## pseudomorphic Ru film on Ir(100)
RPBE results
remark: the same calculation in r2SCAN+rVV10 missed its lab check on wetting
energy per atom to add monolayer 1 from the unstrained bulk metal (negative if it wets): 0.17 eV
energy per atom to add monolayer 2 from the unstrained bulk metal: 0.02 eV
energy per atom to add monolayer 3 from the unstrained bulk metal: 0.13 eV
change in surface energy from the first monolayer, against the bulk metal: 0.36 J/m²
binding energy per atom of the first monolayer against free atoms (positive if bound): 5.81 eV
energy per atom to bury the first monolayer under the substrate's top layer: -0.32 eV

## reaction Mo((CH3)3CNH)((CH3)3CN)(NH2)* → Mo((CH3)3CNH)((CH3)3CN)(NH)* + H* on Mo/N-terminated β-Mo2N(001)
harmonic transition-state theory on r2SCAN+rVV10//rev-vdW-DF2 results
remark: the same calculation in rev-vdW-DF2 missed its lab check on barriers; the program warned about an electronic state
log10 of the forward rate constant in s⁻¹ (200 °C): 2.4
log10 of the forward rate constant in s⁻¹ (300 °C): 4.5
log10 of the forward rate constant in s⁻¹ (400 °C): 5.9

## MoOCl* dissociation to MoO* + Cl* at the (111) surface of molybdenum
optB88-vdW//rev-vdW-DF2 results
remark: this method puts whole depositions too far uphill
reaction energy (each species adsorbed separately): 0.07 eV

## amorphous In-Zn oxide (In:Zn = 5:1), In atom (bonded to 5 O at 2.07 to 2.38 Å), defect-free, quenched sample 1
HSE06 on r2SCAN geometries results
remark: such values missed their lab check, which had only other elements; a learned potential made the glass
quadrupole coupling C_Q of ¹¹⁵In: -245 MHz

## gas-phase dissociation Co(CO)(NO)(SMe2)⁺ → Co(CO)(NO) + Me2S⁺
ωB97M-V//ωB97X-D3(BJ) results
remark: not checked against measurements; spin-contaminated
dissociation energy at 0 K: 3.25 eV

## two-atom system of uncharged Mg and Cd in free space, lowest-energy state found, ratio of the interatomic potential to the unscreened nuclear repulsion
scalar-relativistic r2SCAN results
remark: not checked against measurements
screening function (1.8 Å apart): 0.00120
screening function (2 Å apart): 0.000708
screening function (2.2 Å apart): 0.000402
screening function (2.4 Å apart): 0.000209
screening function (2.6 Å apart): 9.14e-05
screening function (2.8 Å apart): 2.19e-05

## AlN(10-10) slab with a single H adsorbed on every top-layer N and a single NH2 on every top-layer Al, band of the scissor of NH2 bonded to Al (mixed with the scissor of NH2 bonded to Al and Mo; 5 modes per cell) at the reacting site after the step N-H* + MoO2Cl2 → N-MoO2Cl* + HCl, slab model with a cell area of 0.9 nm²
PBEsol results
remark: not checked against measurements; the product may have lower forms
infrared intensity (per cell, field normal to the surface): 48 km/mol

## gas-phase dissociative ionization e⁻ + Zr(CH2Ph)Cl3 → Zr(CH2Ph)Cl2⁺ (rearranged) + Cl + 2 e⁻
r2SCAN-D4//ωB97X-D3(BJ) results
remark: not checked against measurements
thermochemical threshold energy at 0 K: 10.74 eV

## unimolecular gas-phase decomposition of SiCl2(OH) to SiCl2 + OH
r2SCAN-D4//ωB97X-D3(BJ) results
remark: not checked against measurements
bond dissociation energy at 0 K: 3.74 eV

## monoclinic HfO2, Ni interstitial defect, charge -1, spin 1/2, about C1 symmetry, nucleus: Hf with 7 O at 2.06 to 2.32 Å and 1 Ni at 2.56 Å, 2.56 Å from the atom with the most spin
DD-PBE0 on HSE06 geometries results
remark: this charge is never the stable one
net spin on the atom (in its Voronoi cell): 0.098 electrons

## dehydrated a-SiO2 (strained, exposed Si sites, 1.4 free OH nm⁻²), surface O atom (bonded to Si, and to Mo of the adsorbate; 0.9 Å below the adsorbate-free surface's top heavy atom) beside reacted Mo(NMe2)4 (split into C6H18MoN3 (on O) and C2H6N (on Si)), coverage = 0.69/nm2
r2SCAN ΔSCF on r2SCAN+rVV10 geometries results
remark: its lab check passed, but had no case like this; one small patch, and a learned potential made the glass; the surface is metastable, as it has a lower form; other products may be lower
core-level O 1s binding energy (from the vacuum level of the adsorbate-free surface, calibrated to one measured line): 535.13 eV
core-level O 1s binding-energy shift (relative to the substrate's own line): -3.04 eV
initial-state part of the O 1s shift (relative to the substrate's own line): -2.06 eV
final-state (screening) part of the O 1s shift (relative to the substrate's own line): -0.98 eV

## gaseous Si(allyl)(OMe)3, name: (allyl)trimethoxysilane
B2GP-PLYP-D3(BJ)//ωB97X-D3(BJ) results
remark: not checked against measurements
vertical ionization energy: 9.14 eV
adiabatic ionization energy (the cation is rearranged): 8.25 eV

## otherwise H-terminated Ge(001)-(2×1), reaction BH3(g) → BH2* + H* (dissociative adsorption) at the two atoms of one dimer (bare Ge and bare Ge), 2.56 nm² simulation cell
HSE06-D3(BJ)//r2SCAN+rVV10 with a ωB97M-V cluster correction results
remark: r2SCAN+rVV10 missed its lab check on barriers; other bonds change too
reverse barrier: 0.26 eV

## gas-phase reaction SiEt(NMe2)3 → SiH(NMe2)3 + C2H4
transition-state theory on CCSD(T)//PBE0-D3(BJ) results
remark: not checked against measurements
log10 of the high-pressure rate constant in s⁻¹ (200 °C): -28.4
log10 of the high-pressure rate constant in s⁻¹ (300 °C): -21.3
log10 of the high-pressure rate constant in s⁻¹ (400 °C): -16.3

## Ti(NO3)4(s), molecular crystal, SG P21/c, 4 f.u./primitive cell
rev-vdW-DF2 results
density: 2.216 g/cm³
lattice constant along the unique axis: 13.530 Å
lowest optical phonon wavenumber at Γ: 23 cm-1

## Si(100)-(2×1), with one Cl on each dimer atom, one impact of a neutral 25 eV Ar atom, incident along the normal, aimed at a point 0.1 Å from the middle of the widest gap between the top atoms, on a line that passes 1.90 Å from Si 1.2 Å below the top and 0.15 Å from Si 2.5 Å below the top, slab at 0 K, depths below the host's highest atom, negative above it
r2SCAN molecular dynamics results
remark: one trajectory, not a mean
kinetic energy of the slab (at 37.3 fs): 0.35 eV
kinetic energy of the slab (at 43.4 fs): 0.42 eV
kinetic energy of the slab (at 56.9 fs): 4.85 eV
kinetic energy of the slab (at 102.7 fs): 7.47 eV
kinetic energy of the slab (at 268.3 fs): 6.95 eV
kinetic energy of the slab (at 388 fs): 3.52 eV

## trilayer MoS2–WS2–WS2 stacked AbA–BaB–AcA from the bottom up, bottom-up stacking notation, uppercase anions, strained into a commensurate 1×1 cell
r2SCAN+rVV10 results
remark: not checked against measurements
theoretical band gap: 1.1 eV

## amorphous In-Ga-Zn oxide (In:Ga:Zn = 4:1:1), O atom (bonded to 3 In and 1 Zn; 3.30 Å from the defect) at an O vacancy (charge +2; the missing O was bonded to 3 In and 1 Ga; nearest metals Ga at 1.6 Å, In at 2.1 Å, In at 2.5 Å, In at 2.8 Å and In at 3.3 Å)
HSE06 on r2SCAN geometries results
remark: such values missed their lab check; a learned potential made the glass
quadrupole coupling C_Q of ¹⁷O: 2.23 MHz

## F at the coincidence interface of W(110) with N-terminated TiN(111), one solute atom per 0.99 nm², matched at 14:13 surface cells, rotated by 0.8°, TiN strained by 0.8% and -2.2%
PBEsol results
remark: the same calculation in r2SCAN missed its lab check; an idealized interface, with no sites tried inside the TiN
Rice-Wang change in the work of separation per solute atom (negative if embrittling) (solute on the TiN fracture surface): -2.32 eV

## clean Cu(111) surface, bis(ethylcyclopentadienyl)ruthenium adsorbed on a full inhibitor layer of 3-hexyne (bound by hexyne → C6H9* + ½ H2; 2.7 per nm²), 1.48 nm² periodic slab model
optB88-vdW//r2SCAN+rVV10 results
remark: not checked against measurements
molecular adsorption energy (negative if bound): -0.80 eV

## adsorbed SiHN(CH3)2 on the Si-terminated (011) surface of MnP-type RhSi (axis convention b < a < c)
rev-vdW-DF2 results
remark: this method missed its lab check
formation energy (against CH4(g), NH3(g), SiH4(g) and H2(g)): -0.40 eV

## Ge–O bond breaking by HF(aq) in the oxide of SiGe modeled as a Ge(OH)3-OSi(OH)3 cluster, with 3 extra explicit water molecules and 1 M etchant, via an associative route
ωB97M-V/C-PCM//B3LYP-D4 results
remark: this method missed its lab check
Gibbs energy barrier at 25 °C (largest rise from the reactants or any minimum reached first): 30.7 kJ/mol
log10 of the Eyring rate per bond in s⁻¹ (25 °C, 1 mol/L of etchant): 7.4

## polar orthorhombic (Pca2_1) Hf0.5Zr0.5O2, Gd on 12.5% of cation sites, Ti on 6.25% of cation sites, compensating O vacancies on 3.12% of O sites, relaxed lattice parameters and positions (zero stress), one Hf13Zr13Gd4Ti2O62 SQS, no configurational averaging
PBEsol results
remark: not checked against measurements; the polar phase is strongly distorted
lattice constant a: 5.214 Å
lattice constant b: 5.091 Å
lattice constant c: 5.097 Å

## near-interface C dangling bond (three C–Si back bonds) in model 3 of polar-face 4H-SiC/SiO2 after H addition, depth 0.9 Å in the 4H-SiC, SiO2 on C-face (000-1), interface 2
HSE06 results
remark: one site in one model; shallow levels aren't counted; a lower structure may be missing
stable charge across the gap of 4H-SiC: 0.00 e

## AlNi in Pm-3m, [1-11] step on the (110) surface, stepped (4 3 -1) face without reconstruction, monolayer steps, 8.2 Å terrace width, 8-coordinate Ni atom counting bonds up to 2.98 Å
PBEsol results
outward displacement from the bulk site (normal to the vicinal surface): -0.23 Å
mean change in its bond lengths from the bulk: -3.6 %
centre of its occupied d states (relative to the Fermi level): -1.80 eV

## the gas-phase dissociation YBr2⁻ → YBr⁻ + Br
ωB97M-V//ωB97X-D3(BJ) results
remark: not checked against measurements
dissociation energy at 0 K: 5.26 eV

## the reaction CH2* + O* → CH* + OH* on Ru(10-15)
harmonic transition-state theory on RPBE//rev-vdW-DF2 results
log10 of the forward rate constant in s⁻¹ (200 °C, per site at unit coverages): -1.2
log10 of the forward rate constant in s⁻¹ (300 °C, per site at unit coverages): 1.4
log10 of the forward rate constant in s⁻¹ (400 °C, per site at unit coverages): 3.1
log10 of the backward rate constant in s⁻¹ (300 °C, per site at unit coverages): -0.1

## gaseous SiCl3(NSi2H6), name: trichloro(disilylamino)silane
PBE0-D3(BJ)//ωB97X-D3(BJ) results
remark: not checked against measurements
vertical ionization energy: 9.90 eV
adiabatic ionization energy: 9.36 eV
adiabatic electron affinity: 0.63 eV
anion vertical detachment energy: 2.90 eV

## an O vacancy in amorphous In-Ga-Zn oxide (In:Ga:Zn = 10:1:1), 177-atom sample no. 6
r2SCAN results
remark: a learned potential made the glass; not checked against measurements; the RPA puts such levels lower in energy; corrected for the glass's own relaxation; the neutral vacancy may ionise in a larger cell
transition level below conduction band (+2/0, between each charge's most stable site): -0.67 eV

## ScRuSi in P-62m, r2SCAN structure
r2SCAN + Boltzmann transport with a constant relaxation time results
remark: this method missed its lab check on Hall coefficients for a constant mean free path; the mean Hall coefficient's sign depends on the scattering that is assumed; so anisotropic that a polycrystal's value can lie far from the mean
ordinary weak-field Hall coefficient at 295 K (negative if electron-like) (field along a): 8.37 ×10⁻¹⁰ m³/C
ordinary weak-field Hall coefficient at 295 K (negative if electron-like) (field along c): 16.6 ×10⁻¹⁰ m³/C
ordinary weak-field Hall coefficient at 295 K (negative if electron-like) (averaged over directions): 11.1 ×10⁻¹⁰ m³/C

## 4H-SiC in P63mc, C on Si's site next to Ti on Si's site, 4H polytype, charge 0, C1 symmetry, local vibrational mode: the 2nd highest of 5 found about its light atoms, mostly of atoms other than the defect's C, in a phonon gap
HSE06 at r2SCAN's lattice results
remark: its lab check passed, but had no case like this; the defect has a further local mode, which wasn't calculated
harmonic wavenumber: 712 cm-1

## elementary step Co(PF3)2* → Co(PF3)* + PF3* on CoAl(110) with mixed Al/Co termination
rev-vdW-DF2 results
remark: this method missed its lab check; an earlier saddle may be higher; the saddle is mainly another motion than the bond's breaking
activation barrier from the adsorbed reactant: 0.24 eV